KCuF3 (P4/mbm)
functional: r²SCAN
D_calc: 4.00 g/cm³
E_compound − E_competing phases: -32 meV per atom
cohesive energy per atom: 3.87 eV per atom